DFT results

Crystal	System	Method	Remark	Result
nitrided Ge(001)/GeO2 stack	mean line of the regular O atoms inside the amorphous GeO2 in a stack	PBEsol ΔSCF on HSE06 geometries	one small model of the interface	XPS binding energy of O 1s from the germanium valence-band edge, calibrated to a single measured peak 531.67 eV
amorphous SiO2 surface at a coverage of 4.1 OH per nm²	surface O atom (bonded to Si, and to Si of the adsorbate; 0.5 Å below the adsorbate-free surface's top heavy atom) beside the adsorbed product of the step O-H* + SiH3(NSi2H6) → O-SiH2(NSi2H6)* + H2, at a coverage of 0.69/nm²	PBEsol ΔSCF on r2SCAN+rVV10 geometries	its lab check passed, but had no case like this; one small patch, and a learned potential made the glass; the surface is metastable, as it has a lower form; the product may have lower forms	O 1s core-electron binding energy (CEBE) from the adsorbate-free substrate's vacuum level on a scale anchored to one measured line 537.98 eV; O 1s binding energy shift relative to the substrate peak -0.18 eV
Ru(0001)/a-HfO2/Ru(0001)	O atom (bonded to 2 Hf at 2.00 to 2.03 Å and 1 Ru at 2.32 Å; 2.4 Å into the amorphous HfO2 from the electrode's outer plane) in a stack	LAK ΔSCF on r2SCAN geometries	atoms' shifts narrowly missed their lab check; one small model of the interface; the stack has a lower, rebuilt form; the oxide's binding energies are probably too high	binding energy of the oxygen 1s core level from the Fermi energy, calibrated using one experimental line 530.10 eV
bare anatase TiO2(101)	surface O atom (bonded to 3 Ti; 1.4 Å below the surface's top heavy atom; one of 6 alike)	r2SCAN ΔSCF on r2SCAN+rVV10 geometries	-	oxygen 1s ionisation energy referred to the vacuum level and calibrated against one measured line 535.66 eV; O 1s binding energy shift relative to the substrate peak 0.08 eV; initial-state term of ΔEB(O 1s) relative to the substrate line -0.14 eV; O 1s XPS shift due to final-state effects, measured from the substrate's own peak 0.22 eV
pristine monoclinic HfO2(-111)	surface O atom (bonded to Hf, and to Cl of the adsorbate; 1.2 Å above the adsorbate-free surface's top heavy atom) beside reacted ClF3 (split into ClF (on O) and 2 × F (on Hf)), at a coverage of 0.76/nm²	PBEsol ΔSCF on r2SCAN+rVV10 geometries	its lab check passed, but had no case like this; other products may be lower; less sure, as electrons probably drifted into a level that the hole pulls down	O 1s core-electron binding energy (CEBE) from the adsorbate-free substrate's vacuum level on a scale anchored to one measured line 538.76 eV; O 1s binding energy shift relative to the substrate peak 3.10 eV
Mo(110)-(2×1)-O (θ = 1/2, 3-fold hollow sites)	O atom (in CO; bonded to C) of reacted tricarbonyl(1,3-cyclohexadiene)ruthenium (split into C8H8O2Ru (on Mo and O) and CO (on Mo)), at a coverage of 0.89/nm²	RPBE ΔSCF on r2SCAN+rVV10 geometries	its lab check passed, but had no case like this; other products may be lower	binding energy Eb of the oxygen 1s level with respect to the Fermi energy after calibration to one experimental line 531.25 eV
4H-SiC(0001) with a monolayer of OH (one on each top Si site)	surface O atom (bonded to H and Si, and to Zr of the adsorbate; donating an H bond to O; level with the adsorbate-free surface's top heavy atom; one of 2 alike) beside reacted Zr(NMe2)4 (turned into C8H26N4Zr (with H2 from the slab, on O)), at a coverage of 1.02/nm²	HSE06 ΔSCF on r2SCAN+rVV10 geometries	its lab check passed, but had no case like this; an idealized termination; other products may be lower	O 1s core-electron binding energy (CEBE) from the adsorbate-free substrate's vacuum level on a scale anchored to one measured line 537.04 eV
fully H-covered Si(110) (one terminal H per top Si)	O atom (in C2H5O2; bonded to C, and to Si of the surface) of reacted acetic acid (turned into C2H5O2 (with H from the slab, on Si)), at a coverage of 0.80/nm²	HSE06 ΔSCF on r2SCAN+rVV10 geometries	other products may be lower	O 1s core-electron binding energy (CEBE) from the adsorbate-free substrate's vacuum level on a scale anchored to one measured line 536.24 eV